Calculated properties

When ZrTi5Ga2O2 (space group Amm2) is calculated with DFT-r2SCAN, the density of states within about 0.2 eV of the Fermi level is 0.604 states/eV per atom.
We ran DFT-r2SCAN on Lu4NO3 (space group Pm-3m, No. 221) and found that its density of states within about 0.2 eV of the Fermi level is 0.296 states/eV per atom, its shear modulus (Hill average) is 107.3 GPa, its Young's modulus (Hill average) is 266.0 GPa, its elastic constant C11 is 376.2 GPa, its elastic constant C12 is 67.38 GPa and its elastic constant C44 is 83.79 GPa.
We ran optB88-vdW on AlNiPdTi (space group P-6m2, No. 187) (lattice fixed to that of HfPdNiAl) and found that its density of states within about 0.2 eV of the Fermi level is 0.807 states/eV per atom.
We ran DFT-HSE06 on CrVCaB6 (space group Imm2, No. 44) and found that its density of states within about 0.2 eV of the Fermi level is 0.288 states/eV per atom.